Calculated properties

| Compound | Case | Functional | Remark | Mean ²H abs(C_Q), 11 sites bonded to 1 Ga and 1 Zn [MHz] |
|---|---|---|---|---|
| amorphous gallium-zinc oxide (2:1 Ga:Zn) | H on metal at an O vacancy holding one H (charge +1) | HSE06 on r2SCAN geometries | such values missed their lab check, which had only other elements; a learned potential made the glass; some sites include a lasting rearrangement of the glass | 0.075 |